Calculated properties

[PET-MAD-S 1.6 (machine-learned potential)] tetragonal Hf5RhSb2 in I4/mcm, (1 0 1) facet, 7.3-Å-thick slab: E_surf = 1.75 J m⁻²
[PBEsol+SOC] B2 ZrCo in Pm-3m, (110) surface, 6.7 Å film (remark: not the ground state): density of states N(E) averaged over approximately EF ± 0.2 eV = 0.808 states/eV per atom, maximum spin magnetic moment on a single atom = 0.348 Bohr magnetons, maximum absolute local orbital moment = 0.020 Bohr magnetons
[LDA] trigonal AuCu2InSn4 in P-3m1: computed electronic band gap = 0.00 eV
[LAK] monoclinic MgBe2S3 in Cc, (0 1 0) facet, 16.4-Å-thick slab: IP = 6.52 eV
[SG4] SrMg2PtGe in I4mm: ΔEf = -0.59 eV per atom
[r²SCAN+D3(BJ)-ATM] scheelite-type yttrium orthovanadate, Ru_{V}, substitution level 1/4: total spin magnetic moment of the cell = 1 Bohr magnetons, maximum spin magnetic moment on a single atom = 0.513 Bohr magnetons
[PBEsol] monoclinic Mg3Cd2Zn3Se8 in Pm, Hg_{Zn} (site 2 of 3), substitution level 1/6: substitutional energy = 0.83 eV
[HISS+SOC] Cs4ZnAs2 in R-3m, (11-20) surface, 15.4 Å film: electron affinity (EA) = 1.68 eV